Computed values

- B2K3O6Sc (P-3m1, #164): r2SCAN shifted to the HSE06 gap refractive index at long wavelengths 1.65, electronic permittivity 2.72, refractive index at 589 nm 1.67, birefringence at long wavelengths 0.049, birefringence at 589 nm 0.052, Abbe number 49
- C12H12N4O3 (P-1, #2): r2SCAN+rVV10 shifted to the HSE06 gap refractive index at long wavelengths 1.89, electronic permittivity 3.58, refractive index at 589 nm 2.00, birefringence at long wavelengths 0.661, birefringence at 589 nm 0.842, Abbe number 8.8